Relaxed structures from a DFT study of these cases:
- the sublimation Zn2(C17H32N3)2(Et)2(s) → Zn2(C17H32N3)2(Et)2(g) (C17H32N3 has SMILES CCN(CC)C(=NC1CCCCC1)[N-]C1CCCCC1); molecular crystal
- the sublimation 1/2 Zn2(C17H32N3)2(Et)2(s) → ZnC19H37N3(g) (C17H32N3 has SMILES CCN(CC)C(=NC1CCCCC1)[N-]C1CCCCC1); molecular crystal
- gaseous Zn2(C17H32N3)2(Et)2 in the saturated vapor over solid Zn2(C17H32N3)2(Et)2 (C17H32N3 has SMILES CCN(CC)C(=NC1CCCCC1)[N-]C1CCCCC1); molecular crystal
- gaseous ZnC19H37N3 in the saturated vapor over solid Zn2(C17H32N3)2(Et)2 (C17H32N3 has SMILES CCN(CC)C(=NC1CCCCC1)[N-]C1CCCCC1); molecular crystal
- gaseous Zn2(C17H32N3)2(Et)2 (C17H32N3 has SMILES CCN(CC)C(=NC1CCCCC1)[N-]C1CCCCC1)
- gaseous ZnC19H37N3, the monomer of Zn2(C17H32N3)2(Et)2 (C17H32N3 has SMILES CCN(CC)C(=NC1CCCCC1)[N-]C1CCCCC1)

They can include metastable forms, forms that only their symmetry keeps from distorting, and reference structures, such as a clean host or a free molecule. Many lattices were held, and may come from another functional.

The crystal (ZnC19H37N3), relaxed in rev-vdW-DF2 with the lattice free:
{"group": "P-1", "cell": {"a": 11.006, "b": 11.057, "c": 17.797, "alpha": 93.04, "beta": 92.84, "gamma": 113.47}, "sites": [["C", "2i", 0.0172, 0.6066, 0.2884], ["C", "2i", 0.0278, 0.9391, 0.3686], ["C", "2i", 0.0395, 0.3029, 0.2325], ["C", "2i", 0.0571, 0.9689, 0.1266], ["C", "2i", 0.0788, 0.1602, 0.5876], ["C", "2i", 0.0982, 0.754, 0.9543], ["C", "2i", 0.1045, 0.5291, 0.2962], ["C", "2i", 0.1303, 0.7366, 0.8723], ["C", "2i", 0.1487, 0.5029, 0.1621], ["C", "2i", 0.1693, 0.0745, 0.0892], ["C", "2i", 0.1862, 0.7192, 0.0109], ["C", "2i", 0.1873, 0.6599, 0.4964], ["C", "2i", 0.1887, 0.7222, 0.6357], ["C", "2i", 0.1998, 0.3163, 0.4155], ["C", "2i", 0.2116, 0.3149, 0.3297], ["C", "2i", 0.2165, 0.6317, 0.5771], ["C", "2i", 0.2279, 0.8934, 0.5425], ["C", "2i", 0.2354, 0.2955, 0.8035], ["C", "2i", 0.2582, 0.4618, 0.137], ["C", "2i", 0.2612, 0.8703, 0.624], ["C", "2i", 0.2613, 0.8068, 0.4843], ["C", "2i", 0.2788, 0.8205, 0.8654], ["C", "2i", 0.2949, 0.4326, 0.8462], ["C", "2i", 0.2976, 0.4213, 0.9316], ["C", "2i", 0.2995, 0.0385, 0.7297], ["C", "2i", 0.3, 0.2432, 0.306], ["C", "2i", 0.3107, 0.2101, 0.826], ["C", "2i", 0.319, 0.2035, 0.9121], ["C", "2i", 0.3339, 0.8013, 0.0028], ["C", "2i", 0.334, 0.3671, 0.4615], ["C", "2i", 0.3696, 0.7883, 0.9215], ["C", "2i", 0.3763, 0.3404, 0.9548], ["C", "2i", 0.383, 0.9637, 0.216], ["C", "2i", 0.4144, 0.2882, 0.4372], ["C", "2i", 0.434, 0.2956, 0.3527], ["C", "2i", 0.4703, 0.8859, 0.2089], ["C", "2i", 0.4949, 0.157, 0.6582], ["C", "2i", 0.4991, 0.7022, 0.3418], ["H", "2i", 0.0004, 0.8847, 0.0849], ["H", "2i", 0.008, 0.3052, 0.0392], ["H", "2i", 0.0325, 0.6741, 0.339], ["H", "2i", 0.0403, 0.6669, 0.2394], ["H", "2i", 0.0504, 0.2385, 0.5662], ["H", "2i", 0.0533, 0.8878, 0.3208], ["H", "2i", 0.0737, 0.485, 0.1145], ["H", "2i", 0.0776, 0.4692, 0.3449], ["H", "2i", 0.0791, 0.6318, 0.4855], ["H", "2i", 0.0813, 0.6995, 0.6322], ["H", "2i", 0.0886, 0.4612, 0.719], ["H", "2i", 0.0984, 0.9272, 0.1714], ["H", "2i", 0.1017, 0.1105, 0.5382], ["H", "2i", 0.1115, 0.6317, 0.8577], ["H", "2i", 0.114, 0.8589, 0.9663], ["H", "2i", 0.12, 0.8699, 0.5355], ["H", "2i", 0.1208, 0.9896, 0.4051], ["H", "2i", 0.1298, 0.1191, 0.0453], ["H", "2i", 0.1303, 0.244, 0.8157], ["H", "2i", 0.1411, 0.2137, 0.4292], ["H", "2i", 0.1423, 0.3743, 0.4322], ["H", "2i", 0.1568, 0.527, 0.5863], ["H", "2i", 0.1606, 0.7345, 0.0689], ["H", "2i", 0.1653, 0.6126, 0.0012], ["H", "2i", 0.173, 0.2109, 0.6228], ["H", "2i", 0.1904, 0.6106, 0.1769], ["H", "2i", 0.1943, 0.3726, 0.948], ["H", "2i", 0.21, 0.5989, 0.308], ["H", "2i", 0.2148, 0.5984, 0.4555], ["H", "2i", 0.2148, 0.7039, 0.6936], ["H", "2i", 0.2177, 0.1476, 0.9293], ["H", "2i", 0.2185, 0.3546, 0.1213], ["H", "2i", 0.2326, 0.1558, 0.1305], ["H", "2i", 0.2358, 0.3032, 0.7419], ["H", "2i", 0.236, 0.0357, 0.0615], ["H", "2i", 0.2363, 0.8271, 0.4268], ["H", "2i", 0.2375, 0.4904, 0.8294], ["H", "2i", 0.2463, 0.1365, 0.3128], ["H", "2i", 0.2599, 0.4182, 0.3144], ["H", "2i", 0.2785, 0.9992, 0.5327], ["H", "2i", 0.2955, 0.9256, 0.8757], ["H", "2i", 0.3021, 0.5137, 0.0876], ["H", "2i", 0.3034, 0.8082, 0.8068], ["H", "2i", 0.3139, 0.942, 0.1652], ["H", "2i", 0.3143, 0.2526, 0.2453], ["H", "2i", 0.3188, 0.3619, 0.5223], ["H", "2i", 0.3213, 0.6456, 0.5849], ["H", "2i", 0.3226, 0.9386, 0.265], ["H", "2i", 0.3379, 0.4856, 0.1825], ["H", "2i", 0.3409, 0.5203, 0.9621], ["H", "2i", 0.3567, 0.9067, 0.0193], ["H", "2i", 0.3608, 0.1834, 0.4491], ["H", "2i", 0.3611, 0.6867, 0.9076], ["H", "2i", 0.3697, 0.8981, 0.6335], ["H", "2i", 0.3698, 0.8331, 0.4894], ["H", "2i", 0.3772, 0.3307, 0.0163], ["H", "2i", 0.3779, 0.1465, 0.9279], ["H", "2i", 0.3912, 0.4727, 0.4529], ["H", "2i", 0.3958, 0.7713, 0.0421], ["H", "2i", 0.3976, 0.4879, 0.8304], ["H", "2i", 0.4001, 0.2966, 0.6551], ["H", "2i", 0.4043, 0.8411, 0.3438], ["H", "2i", 0.4065, 0.7787, 0.1979], ["H", "2i", 0.4128, 0.2596, 0.8084], ["H", "2i", 0.4381, 0.0991, 0.6065], ["H", "2i", 0.4437, 0.6407, 0.2905], ["H", "2i", 0.4445, 0.0709, 0.2221], ["H", "2i", 0.4492, 0.6539, 0.3909], ["H", "2i", 0.471, 0.0845, 0.8402], ["H", "2i", 0.4745, 0.8542, 0.9159], ["H", "2i", 0.481, 0.3939, 0.9421], ["H", "2i", 0.489, 0.6747, 0.5293], ["H", "2i", 0.4919, 0.2388, 0.3348], ["H", "2i", 0.4931, 0.3999, 0.3416], ["N", "2i", 0.0485, 0.778, 0.8212], ["N", "2i", 0.0789, 0.2491, 0.2902], ["N", "2i", 0.0895, 0.4404, 0.2294], ["N", "2i", 0.2187, 0.9489, 0.6767], ["N", "2i", 0.2454, 0.0765, 0.7881], ["N", "2i", 0.4376, 0.0901, 0.7246], ["Zn", "2i", 0.0295, 0.9277, 0.6732], ["Zn", "2i", 0.0689, 0.9665, 0.8274]]}

A free molecule (38 C, 74 H, 6 N and 2 Zn atoms), relaxed in rev-vdW-DF2:
120
pbc="F F F"
H -1.925 -4.957 2.178
H -2.273 -5.07 0.438
H -2.396 -3.495 1.265
H 1.902 -4.511 -1.894
H 0.869 -5.702 -2.727
H 1.138 -5.837 -0.976
H -5.027 2.772 0.261
H -4.307 3.002 1.87
H -4.05 1.469 0.996
H -0.022 5.102 1.235
H -0.814 5.719 2.708
H -1.717 5.655 1.179
H 2.03 -1.861 -3.158
H 2.998 -1.06 -4.415
H 1.225 -0.99 -4.471
H 2.149 3.174 1.693
H 3.899 3.228 1.996
H 2.838 2.267 3.046
H 0.065 -3.507 1.72
H 0.233 -5.084 0.936
H -1.154 -4.846 -1.569
H -0.327 -3.532 -2.415
H -2.75 2.663 -0.778
H -3.005 4.213 0.036
H -2.328 3.751 2.79
H -0.639 3.229 2.754
H 2.112 1.211 -3.603
H 3.027 0.382 -2.35
H 4.037 0.721 1.447
H 3.474 1.662 0.07
H -5.154 -0.81 -3.661
H -3.888 0.425 -3.526
H 5.956 -3.848 1.814
H 5.516 -2.13 1.795
H 0.773 5.962 -4.174
H 1.387 4.3 -4.216
H -1.597 -1.312 6.029
H -0.234 -1.72 4.971
H -4.535 -1.735 -1.433
H -4.888 -0.006 -1.285
H -3.077 -1.455 -4.941
H -3.438 -2.615 -3.652
H 3.609 -4.476 2.36
H 4.219 -3.324 3.559
H 4.444 -4.288 -0.116
H 5.598 -3.012 -0.536
H -1.066 4.315 -4.665
H -1.359 5.183 -3.149
H 0.691 5.902 -1.685
H 2.323 5.501 -2.243
H -2.958 -0.621 4.062
H -2.378 -2.278 3.834
H 0.128 0.529 5.976
H -1.438 1.082 5.362
H -2.436 0.525 -1.339
H -2.803 -0.603 -0.027
H -0.996 -2.037 -3.677
H -1.387 -0.323 -3.488
H 1.893 -2.718 2.817
H 3.059 -1.447 2.394
H 3.879 -1.256 -0.069
H 3.26 -2.408 -1.263
H -1.81 2.744 -2.846
H -0.171 2.355 -3.407
H 1.865 3.061 -1.945
H 1.563 3.924 -0.428
H -0.512 -1.452 2.373
H -2.08 -0.932 1.74
H 0.429 1.859 3.876
H 0.953 0.187 3.64
H -2.077 -2.508 -1.439
H 2.041 -3.629 0.5
H -0.854 4.002 -0.916
H -1.787 1.293 2.794
C 0.226 -2.094 -0.378
C -0.717 1.94 0.55
N -0.159 -3.445 -0.345
N -1.676 2.868 0.988
N -0.414 -1.227 -1.16
N 1.253 -1.668 0.391
N -0.284 1.972 -0.73
N -0.229 1.025 1.386
Zn 0.589 0.443 -1.668
Zn 1.56 0.232 0.914
C -1.822 -4.433 1.215
C 0.99 -5.121 -1.8
C -4.138 2.56 0.876
C -0.971 5.127 1.793
C 2.092 -0.957 -3.789
C 3.016 2.562 1.998
C -0.347 -4.141 0.922
C -0.235 -4.23 -1.573
C -2.88 3.126 0.21
C -1.423 3.708 2.154
C 2.097 0.324 -2.944
C 3.193 1.338 1.089
C -4.152 -0.613 -3.244
C 5.134 -3.148 1.589
C 0.738 4.994 -3.648
C -1.098 -1.037 5.085
C -4.173 -0.727 -1.717
C -3.121 -1.572 -3.845
C 3.934 -3.427 2.499
C 4.736 -3.245 0.113
C -0.692 4.445 -3.636
C 1.283 5.136 -2.224
C -2.046 -1.228 3.899
C -0.589 0.406 5.147
C -2.779 -0.503 -1.124
C -1.735 -1.347 -3.237
C 2.763 -2.493 2.175
C 3.568 -2.308 -0.208
C -0.771 3.119 -2.874
C 1.205 3.808 -1.466
C -1.384 -0.805 2.584
C 0.061 0.82 3.824
C -1.747 -1.484 -1.704
C 2.356 -2.588 0.698
C -0.231 3.256 -1.443
C -0.898 0.653 2.632

A free molecule (38 C, 74 H, 6 N and 2 Zn atoms), relaxed in rev-vdW-DF2:
120
pbc="F F F"
H 4.671 -0.71 -3.406
H 4.806 0.978 -2.859
H 3.203 0.296 -3.234
H 4.84 1.049 1.815
H 3.368 2.054 1.853
H 4.955 2.819 1.599
H -3.769 0.398 -4.157
H -2.189 1.127 -3.77
H -3.641 2.156 -3.929
H -5 -1.532 -0.009
H -5.69 -2.448 -1.375
H -5.819 -0.676 -1.343
H 1.186 3.196 3.309
H 2.041 1.667 3.565
H 1.139 2.406 4.898
H -2.755 -2.881 1.246
H -2.539 -4.077 2.542
H -1.725 -4.294 0.979
H 3.414 -1.313 -1.325
H 5.022 -0.678 -0.934
H 5.185 1.611 -0.596
H 3.803 2.7 -0.581
H -3.034 1.837 -1.523
H -4.628 1.154 -1.874
H -3.993 -1.521 -2.932
H -3.207 -2.308 -1.557
H -1.037 1.971 3.707
H -0.161 0.459 3.89
H -0.055 -3.438 2.673
H -1.098 -2.073 3.053
H 0.148 5.857 -2.563
H -0.778 5.179 -1.212
H 4.76 -4.258 3.633
H 2.996 -4.187 3.465
H -5.794 2.483 3.671
H -4.05 2.401 3.98
H 1.182 -3.977 -4.83
H 1.817 -3.751 -3.19
H 0.742 3.569 -3.347
H -1.017 3.711 -3.203
H 1.457 5.898 -0.404
H 2.254 4.913 -1.641
H 5.047 -3.466 1.289
H 4.026 -4.914 1.315
H 4.921 -1.795 3.306
H 3.817 -2.151 4.644
H -4.521 4.035 2.154
H -5.381 2.789 1.234
H -5.676 0.415 2.287
H -5.009 0.1 3.898
H 0.152 -1.708 -4.775
H 1.885 -1.591 -4.431
H -0.273 -5.101 -3.102
H -1.154 -3.838 -3.977
H -0.946 2.586 -0.962
H -0.23 1.551 -2.201
H 2.258 3.735 0.574
H 0.495 3.836 0.648
H 3.061 -3.157 -0.2
H 1.971 -3.506 1.156
H 1.842 -1.845 3.142
H 2.86 -0.395 3.11
H -3.061 3.053 0.358
H -2.392 2.749 1.973
H -2.683 0.365 3.028
H -3.541 -0.869 2.091
H 1.406 -1.471 -1.966
H 0.561 -0.18 -2.834
H -1.596 -3.682 -1.514
H 0.139 -3.537 -1.198
H 2.044 2.33 -1.54
H 3.932 -1.155 1.022
H -4.06 0.774 0.333
H -1.52 -1.53 -2.828
C 2.133 0.355 0.077
C -1.987 -0.278 -0.634
N 3.386 0.598 -0.507
N -3.061 -0.236 -1.539
N 1.187 1.293 0.085
N 1.873 -0.848 0.639
N -1.959 0.555 0.428
N -0.99 -1.143 -0.815
Zn -0.292 1.073 1.431
Zn 0.049 -1.627 0.838
C 4.187 0.069 -2.796
C 4.348 1.929 1.37
C -3.27 1.183 -3.569
C -5.16 -1.523 -1.099
C 1.117 2.215 3.809
C -2.013 -3.539 1.731
C 4.03 -0.404 -1.35
C 4.194 1.765 -0.14
C -3.545 1.032 -2.07
C -3.822 -1.444 -1.842
C -0.13 1.436 3.373
C -0.797 -2.749 2.232
C 0.103 5.009 -1.86
C 3.94 -3.715 3.133
C -4.832 2.168 3.233
C 0.978 -3.488 -3.863
C -0.082 3.691 -2.617
C 1.362 4.967 -0.988
C 4.06 -3.852 1.612
C 3.938 -2.242 3.552
C -4.55 2.952 1.948
C -4.834 0.66 2.964
C 0.928 -1.966 -4.029
C -0.328 -4.011 -3.26
C -0.091 2.499 -1.657
C 1.351 3.756 -0.052
C 2.955 -3.069 0.896
C 2.832 -1.463 2.833
C -3.236 2.503 1.3
C -3.518 0.211 2.321
C 0.606 -1.274 -2.702
C -0.652 -3.304 -1.942
C 1.202 2.434 -0.828
C 2.954 -1.589 1.305
C -3.228 0.992 1.028
C -0.719 -1.776 -2.104

A free molecule (19 C, 37 H, 3 N and 1 Zn atoms), relaxed in rev-vdW-DF2:
60
pbc="F F F"
H 0.408 2.179 4.202
H 1.227 3.748 4.338
H 2.048 2.378 3.568
H -2.589 -3.854 -0.769
H -1.915 -3.257 -2.299
H -2.866 -2.16 -1.262
H 2.121 -2.274 -2.023
H 1.618 -2.331 -3.736
H 0.879 -3.436 -2.56
H 1.169 4.008 1.809
H -0.46 3.826 2.447
H -1.122 -2.352 0.55
H -0.146 -3.406 -0.489
H -0.661 -1.504 -3.127
H 0.599 -0.358 -2.635
H 3.842 -2.866 4.03
H 3.22 -1.221 4.247
H -3.777 3.569 -3.9
H -2.803 4.252 -2.587
H 1.665 -3.601 3.077
H 1.408 -2.878 4.672
H 3.592 -2.669 1.56
H 4.592 -1.341 2.17
H -3.929 1.394 -2.7
H -4.51 2.697 -1.653
H -1.322 3.542 -4.459
H -1.996 1.906 -4.402
H -0.292 -2.045 3.007
H 0.711 -0.718 3.616
H 2.623 0.202 2.128
H 2.873 -0.51 0.52
H -2.305 2.773 -0.473
H -2.977 1.13 -0.404
H 0.194 1.974 -3.198
H -0.395 3.271 -2.147
H 1.121 -2.188 0.964
H -1.559 0.444 -2.302
N 0.232 -0.265 1.047
Zn 0.181 1.793 1.101
C -0.112 -0.225 -0.252
N -0.261 -1.354 -1.042
N -0.296 1.028 -0.711
C 1.073 2.88 3.672
C -2.13 -2.98 -1.256
C 1.261 -2.414 -2.698
C 0.496 3.291 2.309
C -0.868 -2.567 -0.497
C 0.188 -1.357 -2.432
C 3.15 -2.12 3.606
C -3.031 3.315 -3.128
C 1.712 -2.647 3.637
C 3.568 -1.752 2.179
C -3.608 2.295 -2.143
C -1.748 2.787 -3.778
C 0.737 -1.645 3.012
C 2.59 -0.748 1.561
C -2.569 1.893 -1.091
C -0.715 2.381 -2.723
C 1.142 -1.269 1.583
C -1.28 1.355 -1.735

A free molecule (19 C, 37 H, 3 N and 1 Zn atoms), relaxed in rev-vdW-DF2:
60
pbc="F F F"
H 1.73 2.607 -3.45
H 2.755 4.033 -3.187
H 1.163 3.923 -2.411
H -2.931 -0.694 3.716
H -3.498 -1.502 2.241
H -3.09 0.234 2.198
H -2.028 -3.658 1.374
H -0.567 -3.691 0.351
H -2.165 -4.078 -0.345
H 3.018 3.401 -0.736
H 3.602 2.108 -1.775
H -0.687 -0.311 2.735
H -1.071 -2.043 2.733
H -2.925 -1.724 0.005
H -1.492 -1.795 -1.036
H 4.943 -2.898 2.943
H 5.081 -1.561 1.788
H -4.286 2.928 -3.508
H -2.539 3.189 -3.654
H 2.974 -1.82 4.011
H 4.339 -0.695 4.001
H 2.716 -3.513 2.014
H 3.92 -3.487 0.717
H -4.033 2.36 -1.098
H -3.326 3.952 -1.416
H -3.132 0.926 -4.508
H -3.916 0.527 -2.972
H 2.202 0.446 3.293
H 3.406 0.471 1.994
H 3.173 -1.196 0.031
H 1.797 -2.319 0.014
H -1.036 2.95 -1.516
H -1.81 2.55 0.032
H -1.618 -0.459 -3.048
H -0.917 1.137 -3.357
H 1.102 -1.519 2.255
H -2.448 0.33 -0.831
N 1.009 0.122 0.913
Zn 1.509 1.378 -0.579
C -0.164 -0.173 0.308
N -1.088 -1.053 0.849
N -0.334 0.473 -0.853
C 2.054 3.337 -2.69
C -2.802 -0.74 2.624
C -1.637 -3.43 0.37
C 2.688 2.649 -1.472
C -1.346 -1.068 2.288
C -1.844 -1.963 -0.009
C 4.358 -2.151 2.382
C -3.307 2.597 -3.122
C 3.621 -1.216 3.347
C 3.378 -2.844 1.43
C -3.204 2.875 -1.62
C -3.09 1.111 -3.421
C 2.759 -0.199 2.593
C 2.524 -1.819 0.679
C -1.867 2.38 -1.058
C -1.755 0.619 -2.853
C 1.773 -0.883 1.642
C -1.64 0.886 -1.348
